## V_O with 2 N substituting for 2 adjacent O, near the amorphous Al₂O₃/amorphous InGaZnO₄ interface, 1.5 Å into the amorphous InGaZnO4 from interface 1
HSE06 hybrid DFT results
remark: one site in one model; a metastable level; this method missed its lab check
Fermi level above the amorphous InGaZnO₄ VBM at which charge states +1 and 0 have equal formation energy: 1.50 eV

## iron on gallium's site with extra hydrogen near the interface of amorphous SiO₂ on amorphous InGaZnO₄, model 2, 4.1 Å into the amorphous InGaZnO4 from interface 1
HISS results
remark: one site in one model; the glass itself may hold the carrier; an unsure charge correction; the same calculation in HSE06 missed its lab check
Fermi level above the amorphous InGaZnO₄ VBM at which charge states +2 and +1 have equal formation energy: 0.89 eV

## interstitial hydrogen near the interface between amorphous HfO₂ and the underlying amorphous InGaZnO₄, 5.4 Å into the amorphous InGaZnO4 from interface 2, bonded to 1 O at charge +1, bonded to 1 O at charge -1
TASK results
remark: one site in one model; one charge is only metastable; the glass itself may hold the carrier; the H stays a proton, with its electrons on the stack's own atoms; its depth differs with its charge; the same calculation in HSE06 missed its lab check
Fermi level above the amorphous InGaZnO₄ VBM at which charge states +1 and -1 have equal formation energy: 2.71 eV